{"formula": "cristobalite-like GeSe2", "sg": "I-42d", "case": "Ru on Ge's site", "xc": "hybrid DFT (HSE06)", "remark": "less sure for a partly filled d or f shell; the host's gap may be too narrow", "transition level above valence band (+1/0) [eV]": 0.54, "transition level below conduction band (+1/0) [eV]": 1.91}
{"formula": "B1 MgO", "case": "complex formed by Ga replacing Mg and Na replacing Mg, charge -1, spin 1/2, about C2v symmetry, nucleus: Na with 6 O at 2.21 to 2.23 Å, part of the defect, 2.89 Å from the atom with the most spin", "xc": "PBEsol on HSE06 geometries", "remark": "this charge is never the stable one", "quadrupole coupling eQVzz/h of ²³Na [MHz]": 0.49, "net spin on the atom (in its Voronoi cell) [electrons]": 0.002}
{"formula": "second transition state in the aqueous oxidation of the Si-Si bond of SiF3-SiF3 (a cluster model of silicon) by HO2⁻", "case": "3 further explicit waters, etchant at 1 mol/L, multistep oxidation; at this point: Si-O forms", "xc": "B3LYP-D4/C-PCM", "Si-Si distance (bond to the leaving group) [Å]": 2.334, "magnitude of the imaginary frequency [cm-1]": 53, "Si-O distance (forming bond) [Å]": 2.744, "angle between the forming bond and the bond to the leaving group [degrees]": 66}
{"formula": "gas-phase dissociative ionization e⁻ + Rh(NMe2)3 → Rh(NMe2)2 + NMe2⁺ (rearranged) + 2 e⁻", "xc": "r2SCAN-D4//ωB97X-D3(BJ)", "remark": "not checked against measurements", "thermochemical threshold energy at 0 K [eV]": 8.54}
{"formula": "amorphous mixed oxide of indium, gallium and zinc in the atomic proportions 3:1:2", "case": "hydroxyl's O at interstitial H (charge -1; with two electrons trapped on metals)", "xc": "LAK on r2SCAN geometries", "remark": "such values missed their lab check; a learned potential made the glass; most sites may ionize in a larger cell; some sites aren't minima in HSE06; some sites include a lasting rearrangement of the glass; most sites are probably less stable than at charge +1", "size of the quadrupole coupling C_Q of ¹⁷O (mean over 28 sites) [MHz]": 5.91, "size of the quadrupole coupling C_Q of ¹⁷O (lowest of 28 sites) [MHz]": 3.32, "size of the quadrupole coupling C_Q of ¹⁷O (highest of 28 sites) [MHz]": 7.52, "scatter (1σ) of the size of the quadrupole coupling C_Q of ¹⁷O (over 28 sites) [MHz]": 0.90, "size of the quadrupole coupling C_Q of ¹⁷O (mean over the 8 sites where it's bonded to 2 In and 1 Zn) [MHz]": 6.07, "size of the quadrupole coupling C_Q of ¹⁷O (mean over the 5 sites where it's bonded to 1 In and 1 Ga) [MHz]": 6.77}
{"formula": "CdTe", "sg": "F-43m", "case": "in shear on (001) along [110], other stresses relaxed", "xc": "RPBE", "true shear stress (at 31.5% shear strain) [GPa]": 1.47}
{"formula": "cubic ordered Mg0.75Cd0.25Te", "sg": "P-43m", "case": "Au replacing Cd, atomically ordered alloy", "xc": "hybrid DFT (HSE06)", "remark": "spin-orbit coupling matters here, and is left out; less sure for a partly filled d or f shell; the host's gap may be too narrow", "transition level above valence band (0/-1) [eV]": 0.78, "transition level below conduction band (0/-1) [eV]": 1.97}
{"formula": "amorphous mixed oxide of indium, gallium and zinc in the atomic proportions 1:3:6", "case": "Zn atom (neighbours O at 1.85, 1.93, 1.95 and 2.00 Å; nearest metal Zn at 2.82 Å; 5.89 Å from the defect) at an O vacancy holding one H (charge 0; as H on metal; the missing O was bonded to 1 Ga and 3 Zn; nearest metals Zn at 1.5 Å, Ga at 2.0 Å, Zn at 2.5 Å, Ga at 3.1 Å and Zn at 3.1 Å)", "xc": "HSE06 on r2SCAN geometries", "remark": "not checked against measurements; a learned potential made the glass; the isotropic part lacks core polarization; this form is never the stable one in HSE06", "isotropic ⁶⁷Zn hyperfine coupling [MHz]": 9.7, "principal ⁶⁷Zn hyperfine value (smallest in size) [MHz]": 8.9, "principal ⁶⁷Zn hyperfine value (middle in size) [MHz]": 9.1, "principal ⁶⁷Zn hyperfine value (largest in size) [MHz]": 11.2}
{"formula": "a single O adatom on Ag(100)", "xc": "r2SCAN+rVV10", "distance to the nearest Ag atom (at its lowest site) [Å]": 2.22, "height above the clean surface's outermost atom (at its lowest site) [Å]": 0.71, "Bader charge (at its lowest site) [e]": -1.02, "magnitude of its Hirshfeld spin moment (at its lowest site) [μB]": 0.00}
{"formula": "adsorbed CH2CH(CH2)NH2 on Al-terminated NiAl(100)", "xc": "rev-vdW-DF2", "shortest bond from adsorbate C to surface Al [Å]": 2.05, "shortest bond from adsorbate N to surface Al [Å]": 2.01, "C-C bond length within the adsorbate [Å]": 1.54, "C-N bond length within the adsorbate [Å]": 1.51}
{"formula": "the reaction Ir(MeCp)(cod)* → Ir(cyclo[CCH2CH2CHCHCH2CH2CH])(MeCp)* + H* on Ir(211)", "case": "cod: 1,5-cyclooctadiene", "xc": "harmonic transition-state theory on optB88-vdW//rev-vdW-DF2", "remark": "the same calculation in rev-vdW-DF2 missed its lab check on barriers; an adsorbate's ring lies on the surface, and has nearly left its metal", "log10 of the forward rate constant in s⁻¹ (200 °C)": 9.5, "log10 of the forward rate constant in s⁻¹ (300 °C)": 10.1, "log10 of the forward rate constant in s⁻¹ (400 °C)": 10.6, "log10 of the backward rate constant in s⁻¹ (300 °C, per site at unit coverages)": -2.9}
{"formula": "low-cristobalite SiO2(101) (single-silanol coverage: 4.9 nm⁻²)", "case": "band of the rock of CH3 bonded to N (mixed with the antisymmetric N-C stretch of CH3 bonded to N; the lower in wavenumber of 2 such; 9 modes per cell) at the reacting site after the step Hf-O-H* + Zr(NMe2)4 → Hf-O-Zr(NMe2)3* + HNMe2 (earlier: HfCl4 binds at O-H and loses Cl as HCl, then H2O replaces the grafted group's Cl with OH, releasing HCl (three times)), supercell cross-section 1.6 nm²", "xc": "r2SCAN+rVV10", "remark": "such values missed their lab check in r2SCAN+rVV10; the product may have lower forms", "harmonic wavenumber of the band's lowest mode [cm-1]": 1065, "harmonic wavenumber of the band's highest mode [cm-1]": 1147}
{"formula": "pristine Rh(111)", "case": "band of the symmetric N-H stretch of NH2 bonded to N and Rh (one mode per cell) at the reacting site after the step N2H4 → NHNH2* + H* (N2H4 dissociates at a bond to H), supercell cross-section 1.0 nm²", "xc": "rev-vdW-DF2", "remark": "not checked against measurements; the product may have lower forms", "infrared intensity (per cell, field normal to the surface) [km/mol]": 0.2}
{"formula": "Ge(100)-(2×1) slab with one OH at the same end of every dimer in a row and one H at the opposite end", "case": "surface O atom (bonded to 2 H and Ge; donating an H bond to Br, donating an H bond to O; level with the adsorbate-free surface's top heavy atom) beside reacted HBr (split into Br (with no bond to the surface) and H (on O)), surface coverage 0.78 nm⁻²", "xc": "r2SCAN on r2SCAN+rVV10 geometries", "remark": "other products may be lower", "Bader charge of O (ground state) [e]": -1.34, "Bader charge of O (with the core hole, counting its charge) [e]": -0.86}
{"formula": "bare Co(0001) surface", "case": "C atom (bonded to 2 H, C and Ga; C-C 1.52 Å, C-Ga 2.00 Å) of intact adsorbed GaEt3, surface coverage 1.19 nm⁻²", "xc": "r2SCAN ΔSCF on r2SCAN+rVV10 geometries", "remark": "its lab check passed, but had no case like this; at best metastable, as a reacted form is lower", "core-level C 1s binding energy (from the Fermi level, calibrated to one measured line) [eV]": 283.22}
{"formula": "near-surface H diffusion into the Si-terminated TaSi2(10-12) slab", "case": "H coverage 9.8 nm⁻² (10 per cell), least strongly bound atom, lowest-energy subsurface site at depth ≤ 2.15 Å → lowest-energy site at depth 2.15–4.3 Å, others stay on the surface", "xc": "r2SCAN+rVV10 on rescaled rev-vdW-DF2 geometries", "remark": "not checked against measurements; metastable, as a structure with another adatom moved lies lower; the saddle leads to a state with another adatom moved; not the effective barrier, as the route passes a lower minimum that would trap the atom", "energy of the saddle point relative to the starting site (without zero-point energy) [eV]": 0.51}
{"formula": "monoclinic HfO2", "case": "complex formed by Sc replacing Hf and the O vacancy, charge 0, spin 1/2, on the O site with 3 Hf at a mean 2.08 Å, about C1 symmetry, nucleus: Sc with 6 O at 2.05 to 2.23 Å, part of the defect, 4.1 Å from the atom with the most spin", "xc": "r2SCAN on HSE06 geometries", "remark": "transition-metal guests' couplings missed their lab check", "isotropic ⁴⁵Sc hyperfine coupling a [MHz]": 59.6, "axial ⁴⁵Sc hyperfine coupling b (A∥ = a + 2b) [MHz]": 9.03}
{"formula": "O interstitial at SiO2/4H-SiC interfaces on the two polar faces", "case": "0.6 Å into the amorphous SiO2 from interface 2, the C face, (000-1), of 4H-SiC against SiO2, bonded to 1 C + 2 Si at charge +2, bonded to 2 Si at charge -2", "xc": "hybrid DFT (HSE06)", "remark": "one site in one model", "net spin moment (charge state -2) [μB]": 0.00, "length of the O atom's shortest bond, to Si (charge state -2) [Å]": 1.601, "intrinsic atomic orbital (IAO) charge of the O atom (charge state -2) [e]": -0.94}
{"formula": "hexagonal NbSi2", "sg": "P6_222", "case": "vacancy-mediated Cu diffusion, at a Nb lattice site with a paired Nb vacancy, rich limits bounded by the pure elements or by spontaneously forming vacancies, no competing compounds included", "xc": "optB86b-vdW on r2SCAN geometries", "remark": "the same calculation in r2SCAN missed its lab check; an upper bound; diffusion in real samples may be far faster", "activation energy of diffusion with equilibrium vacancies (Nb-rich) [eV]": 7.82, "activation energy of diffusion with equilibrium vacancies (Si-rich) [eV]": 6.22}
{"formula": "RuCl2(CO)3 adsorbed on Ru(0001) with an O precoverage of 10.1 nm⁻²", "case": "cell cross-section 1.59 nm^2", "xc": "rev-vdW-DF2", "remark": "this method missed its lab check on clean surfaces", "adsorption energy (negative if bound) [eV]": -2.53}
{"formula": "TiN", "sg": "Fm-3m", "case": "open step along [11-2] on the Ti-ended (111) surface, unreconstructed, one layer high, from the vicinal (243) surface with terraces 8.9 Å wide, second lowest-energy edge termination in PBEsol at midway chemical potentials, whose least coordinated atom is Ti with 2 neighbours, stoichiometric, mean over the Ti atoms with 3 neighbours within 2.53 Å", "xc": "DFT (PBEsol)", "outward displacement from the bulk site (normal to the vicinal surface) [Å]": -0.10, "mean change in its bond lengths from the bulk [%]": -3.8, "centre of its occupied d states (relative to the Fermi level) [eV]": -2.50}
{"formula": "N3≡Ga• + SH near the polar-face SiO2/GaN interface", "case": "SiO2/GaN interface 1, gallium-polar (0001) orientation of the GaN, 0.7 Å into the GaN", "xc": "DFT (r2SCAN)", "remark": "one site in one model; the site was built around H, so may be tight; a lower structure may be missing; a nearby site is lower; a lower state of another sort isn't counted; its depth differs with its charge; not checked against measurements", "binding energy (positive if bound) relative to a free SH radical (charge +1 before and after) [eV]": 0.92}
{"formula": "Mo(C6H6)2 on Ta-ended bare θ-TaN(0001)", "case": "intact molecule, surface coverage 1.12 nm^-2", "xc": "vdW-DF2", "remark": "the same calculation in r2SCAN+rVV10 missed its lab check; partly dissociated, with a bond stretched by over 18%; the surface is metastable, as it has a lower form", "adsorption energy (negative if bound) [eV]": -2.67}
{"formula": "ZrO2 in the antipolar orthorhombic phase, space group Pbca (No. 61)", "case": "in-plane cell vectors of the polar phase's (011) plane scaled by +1% biaxial strain, own orientation of lowest energy", "xc": "HSE06 on r2SCAN+rVV10 geometries", "remark": "not checked against measurements", "energy relative to the polar Pca21 film [meV per formula unit]": 0.0}